Simulation summary

compound; symmetry; system; theory; result
HfN2Sc2; R-3m; -; DFT (r2SCAN); volume 14.2 Å³ per atom
ordered AuI1.5Cl0.5; P-1; (-112) surface; r2SCAN+rVV10; surface energy 0.23 J/m²
orthorhombic GeSr2; -; -; DFT (r2SCAN); magnetic moment 0.00 μB per atom
HP3-S2Si; -; -; diffusion Monte Carlo on cohesion (with LDA's fixed nodes, against r2SCAN); correction by diffusion Monte Carlo to the cohesive energy 0.05 eV per atom